Simulation summary

* Ca3MnO4 in P4/mmm: DFT (PBEsol) (remark: not the ground state) density 3.869 g/cm³, mean distance to the nearest neighbour 2.250 Å, lattice constant a 3.328 Å, lattice constant c 9.268 Å, mean distance from the Mn site to its 6 nearest neighbours 2.304 Å
* W3Pt in Pm-3m: DFT (PBE) density 19.53 g/cm³, mean distance to the nearest neighbour 2.821 Å, lattice constant a 3.989 Å, mean distance from the W site to its 12 nearest neighbours 2.821 Å
* PdPtNi6 in P4/mmm: DFT (PBEsol) density 11.69 g/cm³, mean distance to the nearest neighbour 2.540 Å, lattice constant a 3.594 Å, lattice constant c 7.187 Å, mean distance from the Pd site to its 12 nearest neighbours 2.543 Å
* Sn4SiC3 in Pmm2: DFT (PBE) density 5.826 g/cm³, mean distance to the nearest neighbour 2.212 Å, lattice constant a 2.940 Å, lattice constant b 3.576 Å, lattice constant c 14.61 Å, mean distance from the Sn site to its first shell of neighbours 2.454 Å